Relaxed structures from a DFT study of an adatom of Zn on free-standing monolayer 2H-MoS2

They can include metastable forms and reference structures, such as a clean host or a free molecule. Learned potentials proposed many of the starting structures, and made any amorphous part.

A slab (Mo36S72Zn), relaxed in HSE06:
109
Lattice="18.902 0 0 -9.451 16.3696 0 0 0 19" pbc="T T F"
S 0 1.817 6.213
S 3.15 1.818 6.211
S 6.301 1.819 6.21
S 9.451 1.819 6.21
S 12.601 1.819 6.21
S 15.752 1.818 6.211
S -1.575 4.546 6.211
S 1.575 4.546 6.211
S 4.726 4.547 6.21
S 7.876 4.547 6.21
S 11.026 4.547 6.21
S 14.177 4.547 6.21
S -3.15 7.275 6.21
S 0 7.275 6.21
S 3.15 7.275 6.21
S 6.301 7.275 6.21
S 9.451 7.275 6.21
S 12.601 7.275 6.21
S -4.726 10.004 6.21
S -1.575 10.004 6.21
S 1.575 10.004 6.21
S 4.726 10.004 6.21
S 7.876 10.004 6.21
S 11.026 10.004 6.21
S -6.301 12.732 6.211
S -3.151 12.732 6.21
S 0 12.732 6.21
S 3.151 12.732 6.21
S 6.301 12.732 6.211
S 9.451 12.732 6.211
S -7.877 15.461 6.213
S -4.726 15.46 6.211
S -1.575 15.46 6.21
S 1.575 15.46 6.21
S 4.726 15.46 6.211
S 7.877 15.461 6.213
Mo 0 0 7.763
Mo 3.151 0 7.759
Mo 6.301 0 7.758
Mo 9.451 0 7.758
Mo 12.601 0 7.758
Mo 15.752 0 7.759
Mo -1.575 2.728 7.759
Mo 1.576 2.728 7.759
Mo 4.726 2.728 7.758
Mo 7.876 2.728 7.758
Mo 11.026 2.728 7.758
Mo 14.176 2.728 7.758
Mo -3.15 5.456 7.758
Mo 0 5.456 7.758
Mo 3.151 5.456 7.758
Mo 6.301 5.456 7.758
Mo 9.451 5.456 7.757
Mo 12.601 5.456 7.758
Mo -4.725 8.185 7.758
Mo -1.575 8.185 7.758
Mo 1.575 8.185 7.758
Mo 4.726 8.185 7.758
Mo 7.876 8.185 7.758
Mo 11.026 8.185 7.758
Mo -6.301 10.913 7.758
Mo -3.15 10.913 7.758
Mo 0 10.913 7.758
Mo 3.15 10.913 7.758
Mo 6.301 10.913 7.758
Mo 9.451 10.913 7.758
Mo -7.876 13.641 7.759
Mo -4.726 13.641 7.758
Mo -1.575 13.641 7.758
Mo 1.575 13.641 7.758
Mo 4.726 13.641 7.758
Mo 7.876 13.641 7.759
S 0 1.821 9.308
S 3.152 1.819 9.307
S 6.301 1.819 9.305
S 9.451 1.819 9.305
S 12.601 1.819 9.305
S 15.751 1.819 9.307
S -1.575 4.548 9.306
S 1.576 4.548 9.306
S 4.726 4.547 9.305
S 7.876 4.547 9.305
S 11.026 4.547 9.305
S 14.176 4.547 9.305
S -3.15 7.275 9.305
S 0 7.275 9.305
S 3.15 7.275 9.305
S 6.301 7.275 9.305
S 9.451 7.275 9.305
S 12.601 7.275 9.305
S -4.725 10.003 9.305
S -1.575 10.003 9.305
S 1.575 10.003 9.305
S 4.725 10.003 9.305
S 7.876 10.003 9.305
S 11.026 10.003 9.305
S -6.3 12.731 9.306
S -3.15 12.732 9.306
S 0 12.732 9.305
S 3.15 12.732 9.306
S 6.3 12.731 9.306
S 9.451 12.73 9.307
S -7.874 15.459 9.308
S -4.725 15.46 9.306
S -1.575 15.46 9.305
S 1.575 15.46 9.305
S 4.725 15.46 9.306
S 7.874 15.459 9.308
Zn 0.011 0.01 12.79

A slab (Mo36S72Zn, charge +2), relaxed in rev-vdW-DF2:
109
Lattice="19.0201 0 0 -9.5101 16.4719 0 0 0 19" pbc="T T F"
S 0 1.839 7.205
S 3.175 1.833 7.194
S 6.342 1.833 7.175
S 9.511 1.833 7.164
S 12.68 1.833 7.176
S 15.846 1.833 7.195
S -1.589 4.568 7.191
S 1.59 4.568 7.191
S 4.759 4.575 7.175
S 7.927 4.576 7.163
S 11.094 4.576 7.163
S 14.263 4.574 7.176
S -3.171 7.318 7.169
S 0.001 7.313 7.173
S 3.173 7.318 7.169
S 6.343 7.319 7.165
S 9.511 7.319 7.163
S 12.678 7.319 7.164
S -4.757 10.065 7.168
S -1.586 10.065 7.165
S 1.588 10.065 7.165
S 4.759 10.065 7.169
S 7.928 10.063 7.176
S 11.093 10.063 7.175
S -6.348 12.811 7.19
S -3.176 12.815 7.172
S 0.001 12.813 7.165
S 3.177 12.815 7.173
S 6.349 12.811 7.191
S 9.51 12.806 7.195
S -7.916 15.551 7.205
S -4.758 15.564 7.19
S -1.585 15.559 7.168
S 1.587 15.559 7.169
S 4.76 15.564 7.191
S 7.917 15.551 7.205
Mo 0.001 0 8.748
Mo 6.349 0.002 8.746
Mo 9.511 0.004 8.735
Mo 12.673 0.002 8.747
Mo 7.93 2.749 8.736
Mo 11.091 2.749 8.737
Mo 3.177 5.496 8.747
Mo 6.346 5.492 8.737
Mo 9.511 5.49 8.733
Mo 12.675 5.492 8.737
Mo 15.844 5.496 8.747
Mo -1.586 8.236 8.736
Mo 1.587 8.236 8.737
Mo 4.759 8.234 8.736
Mo 7.927 8.23 8.737
Mo 11.095 8.23 8.737
Mo 14.262 8.234 8.735
Mo -3.17 10.979 8.736
Mo 0.001 10.981 8.732
Mo 3.171 10.98 8.737
Mo 6.339 10.972 8.747
Mo 12.683 10.972 8.746
Mo -1.584 13.727 8.736
Mo 1.585 13.727 8.736
Mo 3.185 0.012 8.775
Mo 15.836 0.012 8.777
Mo 1.604 2.751 8.776
Mo 4.768 2.752 8.754
Mo 14.254 2.752 8.755
Mo 17.417 2.751 8.777
Mo 0.001 5.49 8.753
Mo 9.511 10.967 8.755
Mo -4.754 13.726 8.752
Mo 4.756 13.726 8.753
Mo 7.93 13.707 8.777
Mo 11.092 13.707 8.776
S 3.202 1.847 10.328
S 6.361 1.834 10.313
S 9.511 1.832 10.306
S 12.661 1.834 10.314
S 15.82 1.848 10.329
S 0.001 1.856 10.324
S -1.597 4.604 10.323
S 1.598 4.603 10.323
S 4.769 4.59 10.314
S 7.931 4.578 10.305
S 11.09 4.578 10.306
S 14.252 4.591 10.314
S -3.173 7.331 10.308
S 0.001 7.331 10.31
S 3.175 7.33 10.308
S 6.343 7.319 10.306
S 9.511 7.314 10.306
S 12.679 7.319 10.306
S 7.92 10.046 10.314
S 11.102 10.046 10.314
S -4.747 10.057 10.307
S -1.583 10.067 10.303
S 1.584 10.067 10.303
S 4.749 10.057 10.308
S -6.321 12.786 10.323
S -3.16 12.806 10.309
S 0 12.809 10.303
S 3.161 12.806 10.311
S 6.322 12.786 10.324
S 9.511 12.776 10.328
S -7.901 15.543 10.323
S 7.903 15.544 10.324
S -4.723 15.553 10.322
S -1.574 15.555 10.307
S 1.575 15.555 10.308
S 4.725 15.553 10.324
Zn 0.001 -0.001 11.837

A slab (Mo36S72Zn, charge +1, net moment 1 μB), relaxed in rev-vdW-DF2:
109
Lattice="19.0201 0 0 -9.5101 16.4719 0 0 0 19" pbc="T T F"
S 0.003 1.827 7.01
S 3.173 1.831 7.003
S 6.342 1.83 6.999
S 9.51 1.83 6.999
S 12.679 1.829 7.005
S 15.848 1.826 7.011
S -1.585 4.572 7.003
S 1.586 4.575 7.001
S 4.756 4.574 6.999
S 7.926 4.573 6.998
S 11.095 4.574 6.999
S 14.264 4.574 7.001
S -3.171 7.32 7
S 0.001 7.321 7
S 3.171 7.32 7.002
S 6.341 7.318 7.003
S 9.509 7.318 7.003
S 12.679 7.32 7.001
S -4.758 10.068 7.003
S -1.585 10.067 7.001
S 1.588 10.068 7.005
S 4.759 10.065 7.011
S 7.925 10.061 7.011
S 11.091 10.065 7.009
S -6.341 12.815 7.01
S -3.17 12.813 7.002
S 0.001 12.813 7.003
S 3.171 12.815 7.013
S 6.335 12.808 7.017
S 9.515 12.808 7.017
S -7.921 15.559 7.011
S -4.753 15.558 7.004
S -1.584 15.558 7
S 1.585 15.558 7.005
S 4.753 15.558 7.014
S 7.926 15.561 7.017
Mo 0.012 0.003 8.585
Mo 3.177 0.004 8.576
Mo 6.343 0.002 8.569
Mo 9.508 0.001 8.57
Mo 12.674 0.003 8.578
Mo 15.84 0.003 8.586
Mo -1.584 2.744 8.576
Mo 1.589 2.748 8.573
Mo 4.758 2.746 8.569
Mo 7.926 2.744 8.568
Mo 11.093 2.745 8.57
Mo 14.262 2.747 8.574
Mo -3.171 5.49 8.569
Mo 0.001 5.49 8.569
Mo 3.172 5.489 8.568
Mo 6.341 5.487 8.569
Mo 9.51 5.487 8.569
Mo 12.679 5.489 8.569
Mo -4.756 8.235 8.569
Mo -1.585 8.236 8.568
Mo 1.586 8.235 8.57
Mo 4.755 8.231 8.574
Mo 7.925 8.227 8.576
Mo 11.095 8.231 8.573
Mo -6.342 10.982 8.575
Mo -3.17 10.982 8.57
Mo 0 10.982 8.571
Mo 3.171 10.981 8.578
Mo 6.344 10.969 8.585
Mo 9.507 10.969 8.584
Mo -7.916 13.735 8.584
Mo -4.751 13.728 8.573
Mo -1.585 13.728 8.57
Mo 1.581 13.728 8.576
Mo 4.748 13.734 8.587
Mo 7.925 13.726 8.572
S 0.007 1.843 10.145
S 3.177 1.837 10.141
S 6.343 1.832 10.137
S 9.508 1.831 10.138
S 12.674 1.837 10.142
S 15.845 1.843 10.146
S -1.585 4.579 10.139
S 1.587 4.579 10.138
S 4.757 4.574 10.137
S 7.925 4.572 10.137
S 11.094 4.574 10.138
S 14.263 4.58 10.139
S -3.17 7.321 10.137
S -0.001 7.321 10.137
S 3.168 7.316 10.139
S 6.338 7.31 10.141
S 9.513 7.31 10.141
S 12.683 7.317 10.138
S 7.926 10.044 10.149
S -4.753 10.064 10.139
S -1.586 10.065 10.137
S 1.581 10.064 10.141
S 4.748 10.053 10.146
S 11.103 10.054 10.144
S -6.326 12.81 10.145
S -3.166 12.811 10.139
S -0.005 12.811 10.14
S 3.156 12.81 10.147
S 6.334 12.805 10.142
S 9.517 12.807 10.141
S -7.907 15.567 10.149
S -4.746 15.559 10.141
S -1.585 15.558 10.139
S 1.576 15.559 10.143
S 7.927 15.564 10.142
S 4.739 15.566 10.15
Zn 7.925 13.723 12.002

A slab (Mo36S72Zn), relaxed in r2SCAN+rVV10:
109
Lattice="19.0338 0 0 -9.5169 16.4837 0 0 0 19" pbc="T T F"
S 0 1.826 6.621
S 3.172 1.831 6.616
S 6.345 1.831 6.613
S 9.517 1.831 6.613
S 12.69 1.831 6.613
S 15.862 1.831 6.616
S -1.586 4.576 6.615
S 1.587 4.576 6.615
S 4.759 4.578 6.613
S 7.931 4.578 6.613
S 11.103 4.578 6.613
S 14.276 4.578 6.613
S -3.172 7.325 6.613
S 0 7.324 6.614
S 3.173 7.325 6.613
S 6.345 7.326 6.613
S 9.517 7.326 6.613
S 12.69 7.326 6.613
S -4.759 10.073 6.613
S -1.586 10.073 6.613
S 1.587 10.073 6.613
S 4.759 10.073 6.613
S 7.931 10.073 6.613
S 11.103 10.073 6.613
S -6.346 12.821 6.615
S -3.173 12.821 6.614
S 0 12.82 6.613
S 3.174 12.821 6.614
S 6.347 12.821 6.615
S 9.517 12.821 6.616
S -7.935 15.57 6.621
S -4.76 15.569 6.615
S -1.586 15.568 6.613
S 1.587 15.568 6.613
S 4.761 15.569 6.615
S 7.935 15.57 6.621
Mo 0 -0.001 8.185
Mo 3.173 0.001 8.172
Mo 6.345 0 8.17
Mo 9.517 0 8.169
Mo 12.689 0 8.17
Mo 15.861 0.001 8.172
Mo 1.588 2.746 8.172
Mo 4.76 2.748 8.17
Mo 7.931 2.747 8.169
Mo 11.103 2.747 8.169
Mo 14.274 2.748 8.17
Mo 17.446 2.746 8.172
Mo -3.173 5.494 8.17
Mo 0 5.493 8.17
Mo 3.173 5.494 8.17
Mo 6.345 5.494 8.169
Mo 9.517 5.494 8.168
Mo 12.689 5.494 8.169
Mo -4.758 8.241 8.169
Mo -1.586 8.241 8.169
Mo 1.587 8.241 8.169
Mo 4.759 8.241 8.169
Mo 7.931 8.241 8.169
Mo 11.103 8.241 8.169
Mo -6.345 10.988 8.17
Mo -3.172 10.989 8.169
Mo 0 10.989 8.168
Mo 3.173 10.989 8.169
Mo 6.345 10.988 8.17
Mo 9.517 10.987 8.17
Mo -4.759 13.736 8.17
Mo -1.586 13.736 8.169
Mo 1.587 13.736 8.169
Mo 4.759 13.736 8.17
Mo 7.932 13.735 8.172
Mo 11.102 13.735 8.172
S 0 1.837 9.734
S 3.176 1.833 9.73
S 6.346 1.832 9.725
S 9.517 1.831 9.725
S 12.688 1.832 9.725
S 15.858 1.833 9.73
S -1.587 4.58 9.727
S 1.587 4.58 9.727
S 4.76 4.579 9.725
S 7.931 4.578 9.724
S 11.103 4.578 9.724
S 14.274 4.579 9.725
S -3.172 7.326 9.725
S 0 7.326 9.725
S 3.173 7.326 9.725
S 6.345 7.326 9.725
S 9.517 7.325 9.724
S 12.689 7.325 9.724
S -4.758 10.072 9.725
S -1.586 10.073 9.724
S 1.586 10.073 9.724
S 4.758 10.072 9.725
S 7.931 10.071 9.725
S 11.103 10.071 9.725
S -6.343 12.819 9.727
S -3.172 12.82 9.725
S 0 12.82 9.724
S 3.172 12.82 9.725
S 6.344 12.819 9.727
S 9.517 12.816 9.73
S -7.925 15.564 9.733
S -4.756 15.567 9.727
S -1.585 15.567 9.725
S 1.586 15.567 9.725
S 4.757 15.567 9.727
S 7.925 15.564 9.733
Zn 0.001 0 12.387

A slab (Mo36S72Zn), relaxed in rev-vdW-DF2:
109
Lattice="19.0201 0 0 -9.5101 16.4719 0 0 0 19" pbc="T T F"
S 0 1.827 6.459
S 3.17 1.83 6.455
S 6.34 1.83 6.454
S 9.51 1.83 6.454
S 12.68 1.83 6.454
S 15.85 1.83 6.455
S -1.585 4.574 6.455
S 1.585 4.574 6.455
S 4.755 4.576 6.454
S 7.925 4.576 6.454
S 11.095 4.576 6.454
S 14.265 4.576 6.454
S -3.17 7.321 6.454
S 0 7.32 6.454
S 3.17 7.321 6.454
S 6.34 7.321 6.454
S 9.51 7.321 6.454
S 12.68 7.321 6.454
S -4.755 10.066 6.454
S -1.585 10.066 6.454
S 1.585 10.066 6.454
S 4.755 10.066 6.454
S 7.925 10.066 6.454
S 11.095 10.066 6.454
S -6.341 12.812 6.455
S -3.171 12.812 6.455
S 0 12.812 6.454
S 3.171 12.812 6.454
S 6.341 12.812 6.455
S 9.51 12.812 6.455
S -7.928 15.559 6.459
S -4.756 15.557 6.455
S -1.585 15.557 6.454
S 1.585 15.557 6.454
S 4.756 15.557 6.455
S 7.928 15.559 6.459
Mo 0 0 8.033
Mo 3.171 0.001 8.023
Mo 6.34 0 8.022
Mo 9.51 0 8.022
Mo 12.68 0 8.022
Mo 15.85 0.001 8.023
Mo -1.586 2.745 8.023
Mo 1.586 2.745 8.023
Mo 4.756 2.746 8.022
Mo 7.925 2.745 8.022
Mo 11.095 2.745 8.022
Mo 14.264 2.746 8.022
Mo -3.17 5.491 8.022
Mo 0 5.49 8.023
Mo 3.17 5.491 8.022
Mo 6.34 5.491 8.022
Mo 9.51 5.491 8.022
Mo 12.68 5.491 8.022
Mo -4.755 8.236 8.022
Mo -1.585 8.236 8.022
Mo 1.585 8.236 8.022
Mo 4.755 8.236 8.022
Mo 7.925 8.236 8.022
Mo 11.095 8.236 8.022
Mo -6.34 10.981 8.022
Mo -3.17 10.981 8.022
Mo 0 10.981 8.022
Mo 3.17 10.981 8.022
Mo 6.34 10.981 8.022
Mo 9.51 10.98 8.022
Mo -7.926 13.726 8.023
Mo -4.755 13.727 8.023
Mo -1.585 13.727 8.022
Mo 1.585 13.727 8.022
Mo 4.756 13.727 8.023
Mo 7.926 13.726 8.023
S 0 1.836 9.594
S 3.172 1.832 9.592
S 6.341 1.831 9.59
S 9.51 1.83 9.59
S 12.679 1.831 9.59
S 15.848 1.832 9.592
S -1.585 4.576 9.591
S 1.586 4.576 9.591
S 4.756 4.576 9.59
S 7.925 4.576 9.589
S 11.095 4.576 9.589
S 14.264 4.576 9.59
S -3.17 7.321 9.59
S 0 7.321 9.59
S 3.17 7.321 9.59
S 6.34 7.321 9.59
S 9.51 7.321 9.589
S 12.68 7.321 9.59
S -4.755 10.066 9.59
S -1.585 10.066 9.59
S 1.585 10.066 9.59
S 4.755 10.066 9.59
S 7.925 10.065 9.59
S 11.095 10.065 9.59
S -6.339 12.811 9.591
S -3.17 12.811 9.59
S 0 12.811 9.59
S 3.17 12.811 9.59
S 6.34 12.811 9.591
S 9.51 12.809 9.592
S -7.92 15.554 9.594
S -4.754 15.557 9.591
S -1.585 15.557 9.59
S 1.585 15.557 9.59
S 4.754 15.557 9.591
S 7.92 15.554 9.594
Zn -0.004 0.005 12.546
